Computed values

When a neutral Sb interstitial in La2Pd4BiSb3 (space group P-4m2) (30-atom cell) is calculated with HSE06, the density of states within about 0.4 eV of the Fermi level is 0.342 states/eV per atom.
When a slab cut parallel to the (11$\bar{2}$0) plane of Pt$_{7}$Ni$_{2}$ (approx. thickness: 7 Å, orientation: {211} (parent cubic basis), substitution: Au for outermost Pt) is calculated with r2SCAN (remark: doubtful), the work function is 5.1 eV.
We ran SevenNet-l3i5 (machine-learned potential) on a (111) slab of AuCu3-type YbTl$_{3}$ (t$_{film}$ = 8.2 Å) and found that its surface energy is 0.3 J/m².
When Au8Ag2InGa (space group C2/m) is calculated with GAM, the theoretical band gap is 0.0 eV.
When MnIrCoSi (space group Imm2, No. 44) is calculated with MACE-MPA-0 (machine-learned potential), the volume is 12 Å³ per atom.
We ran HSE06 on a neutral interstitial O atom (O$_\text{i}$) in Na$_{2}$B$_{2}$Se$_{7}$ (space group P$\bar{1}$, No. 2) (44-atom supercell, elemental reference states) and found that its defect formation energy is -1.2 eV.
We ran r²SCAN+SOC on a neutral vacant Hf site (Va$_\text{Hf}$) (site 2 of 2) in Hf$_{2}$TaAlC$_{3}$ (space group R3m, No. 160) (cell size N$_{atoms}$ = 28) and found that its density of states within about 0.4 eV of the Fermi level is 0.371 states/eV per atom.
We ran HSE03 on a (10$\bar{1}$0) slab of PdPtGe (space group P6$_{3}$mc, No. 186) (t$_{film}$ = 14.2 Å) (remark: doubtful: it includes the strain energy of another functional's geometry) and found that its surface energy is 1.7 J/m².